Computed values

Within HSE06, a Se dopant on an O site (SeO) in a sheet of LaOAt (1 in 8) is found to have an ionization energy of 6.44 eV. Within HSE06, the AlHg2AgS4 (100) surface in I-42m (11.5 Å film) is found to have an ionization energy of 7.03 eV. Within HSE06, the TaCa3N3 (001) surface in Cmcm (5.1 Å film) is found to have an ionization energy of 3.44 eV. the NbAlO4 (110) surface in C2/c (8.6 Å film) was studied in HSEsol, where its ionization energy equals 7.30 eV.